Formula & System & Functional & Remark & log₁₀ of the reaction probability per gas-surface collision at 300 °C, without blocking by the layer \\
\hline
HI(ads) → H(ads) + I(ads) on Mo(110) with 6.2 I atoms per nm² preadsorbed & cell cross-section 1.12 nm^2 & harmonic transition-state theory on r2SCAN+rVV10//rev-vdW-DF2 & the same calculation in rev-vdW-DF2 missed its lab check on clean surfaces' barriers; any barrier to entering the layer is left out & -0.5 \\